## SrPb₂O₂I₂ (space group C2/m, No. 12)
rVV10 results
enthalpy of formation: -1.7 eV atom⁻¹

## NiPtAu₈ (space group P4/m, No. 83)
MS-B86bl results
enthalpy of formation: 0.0 eV atom⁻¹

## Au₃SbSe₄ (space group I4̄2m, No. 121)
LDA results
remark: doubtful: it includes the strain energy of another functional's geometry
enthalpy of formation: 0.1 eV atom⁻¹

## NbRu₄Al₃ (space group Pmmm, No. 47)
r²SCAN results
enthalpy of formation: -0.7 eV atom⁻¹

## In₂Ga₃As₄Sb (space group Cm, No. 8)
MACE-MPA-0 (machine-learned potential) results
enthalpy of formation: -0.3 eV atom⁻¹

## Ta₂VSiC₄ (space group P3m1, No. 156)
RPA@r2SCAN results
enthalpy of formation: 0.1 eV atom⁻¹

## Hf₂Zr₃In (space group P4/mmm, No. 123)
r²SCAN results
enthalpy of formation: -0.1 eV atom⁻¹

## HgGaAlTe₂Se₂ (space group C2, No. 5)
GGA-PBEsol results
enthalpy of formation: -0.4 eV atom⁻¹

## CaLaNi₂As₂ (space group P3̄m1, No. 164)
MS2 results
remark: doubtful: it includes the strain energy of another functional's geometry
enthalpy of formation: -0.9 eV atom⁻¹

## MgSrAu₂Zn₂ (space group P3̄m1, No. 164)
PET-OMat-S (machine-learned potential) results
enthalpy of formation: -0.5 eV atom⁻¹

## Ba₂SrInC (space group P4/mmm, No. 123)
HSE results
remark: doubtful: it includes the strain energy of another functional's geometry
enthalpy of formation: 0.3 eV atom⁻¹

## Al₄As₂PSb (space group I4̄, No. 82)
GGA-PBEsol results
enthalpy of formation: -0.4 eV atom⁻¹

## Ti₆Ga₂C (space group Fm3̄m, No. 225)
BLYP results
remark: doubtful: it includes the strain energy of another functional's geometry
enthalpy of formation: -0.4 eV atom⁻¹

## KBiSn₂O₆ (space group P4mm, No. 99)
LDA results
remark: doubtful: it includes the strain energy of another functional's geometry
enthalpy of formation: -1.8 eV atom⁻¹

## Pt₂B (space group P4/mmm, No. 123)
GGA-PBEsol results
enthalpy of formation: -0.1 eV atom⁻¹

## Zr₂SiSb₃ (space group P4̄m2, No. 115)
SevenNet-l3i5 (machine-learned potential) results
enthalpy of formation: -0.6 eV atom⁻¹

## In₂Au₃P₅ (space group R3m, No. 160)
GGA-PBEsol results
enthalpy of formation: 0.1 eV atom⁻¹

## spinel Ge₃N₄
GGA-PBEsol results
remark: doubtful: two programs disagree under PBEsol
enthalpy of formation: -0.1 eV atom⁻¹
measured: Ge3N4 (phase not stated): formation enthalpy -65.3 kJ/mol (298 K)

## SrPdIrGe₂ (space group I4̄m2, No. 119)
vdW-DF-cx results
remark: doubtful: it includes the strain energy of another functional's geometry
enthalpy of formation: -0.6 eV atom⁻¹

## Ge₃Si₇ (space group R3m, No. 160)
GGA-PBEsol results
enthalpy of formation: 0.0 eV atom⁻¹

## ScPt₆Cu (space group P4/mmm, No. 123)
r²SCAN results
enthalpy of formation: -0.6 eV atom⁻¹

## RhIn₂ (space group I4/mcm, No. 140)
RPA@r2SCAN results
remark: doubtful: it includes the strain energy of another functional's geometry
enthalpy of formation: -0.4 eV atom⁻¹

## Ir2SbAsSe2 (space group P21)
r²SCAN results
enthalpy of formation: -0.5 eV atom⁻¹

## BaTiRuAs₂ (space group I4̄m2, No. 119)
mBEEF results
enthalpy of formation: -0.9 eV atom⁻¹